{"formula": "NbK3TeS3", "sg": "Pm, No. 6", "xc": "r²SCAN+rVV10", "ΔHf [eV atom⁻¹]": -1.31}
{"formula": "Al7Ni4Se2", "sg": "R-3m, No. 166", "xc": "r2SCAN", "ΔHf [eV atom⁻¹]": -0.62}
{"formula": "magnesium dimolybdate", "sg": "Pa-3, No. 205", "xc": "r2SCAN", "ΔHf [eV atom⁻¹]": -2.32}
{"formula": "Sc18CsAs12Te9", "sg": "P-62m, No. 189", "xc": "r2SCAN", "ΔHf [eV atom⁻¹]": -1.50}
{"formula": "GaLa2N2", "sg": "P21/m, No. 11", "xc": "r2SCAN", "ΔHf [eV atom⁻¹]": -1.27}
{"formula": "La6Ge(OH)2As4", "sg": "R-3m", "case": "no spin", "xc": "r²SCAN+D4", "ΔHf [eV atom⁻¹]": -1.69}
{"formula": "IrBi8Ag7Cs16Br48", "sg": "I4/m, No. 87", "xc": "HSEsol", "ΔHf [eV atom⁻¹]": -1.21}
{"formula": "NbZr19Zn19N40", "sg": "Cm, No. 8", "xc": "r2SCAN", "ΔHf [eV atom⁻¹]": -1.08}
{"formula": "Zn3Ni8MnN3", "sg": "Pmmm, No. 47", "xc": "r2SCAN", "ΔHf [eV atom⁻¹]": -0.20}
{"formula": "Ga3ZnHgAs3Se2", "sg": "Cm, No. 8", "xc": "r²SCAN+rVV10", "ΔHf [eV atom⁻¹]": -0.47}
{"formula": "AgBiOS", "sg": "P4/nmm", "xc": "r2SCAN", "ΔHf [eV atom⁻¹]": -0.71}
{"formula": "nickel stannate", "sg": "Ibca, No. 73", "xc": "HSE06", "ΔHf [eV atom⁻¹]": -1.58}
{"formula": "TiAg2Tl2Te4", "sg": "P42/mcm, No. 132", "xc": "r2SCAN", "ΔHf [eV atom⁻¹]": -0.46}
{"formula": "ScZr2N", "sg": "R3m", "xc": "r2SCAN", "ΔHf [eV atom⁻¹]": -1.07}
{"formula": "BiInOs2Hf3", "sg": "I4/mmm, No. 139", "xc": "r2SCAN", "ΔHf [eV atom⁻¹]": -0.51}
{"formula": "benitoite (TiBaSi3O9)", "xc": "r2SCAN", "ΔHf [eV atom⁻¹]": -3.20}
{"formula": "Ge2TeI2", "sg": "R-3m, No. 166", "xc": "HSE06+D3", "ΔHf [eV atom⁻¹]": -0.20}
{"formula": "MoB6O12", "sg": "R-3, No. 148", "xc": "r²SCAN+rVV10", "ΔHf [eV atom⁻¹]": -2.38}
{"formula": "Au2Cu2O3", "sg": "I41/amd, No. 141", "xc": "r2SCAN", "ΔHf [eV atom⁻¹]": -0.44}
{"formula": "MgTl2B4O10", "sg": "P21/c, No. 14", "xc": "r2SCAN", "ΔHf [eV atom⁻¹]": -2.12}
{"formula": "Nd2Ir2O7", "sg": "Imm2", "case": "no spin", "xc": "r2SCAN", "ΔHf [eV atom⁻¹]": -2.15}
{"formula": "OsMg15Br6Cl26", "sg": "R-3m, No. 166", "xc": "r²SCAN+rVV10", "ΔHf [eV atom⁻¹]": -2.00}
{"formula": "Cs3Ga2N2H5F8", "sg": "P1, No. 1", "xc": "HSE06", "ΔHf [eV atom⁻¹]": -1.94}
{"formula": "RuCoLaSrSi2", "sg": "P-4m2, No. 115", "xc": "r2SCAN", "ΔHf [eV atom⁻¹]": -0.62}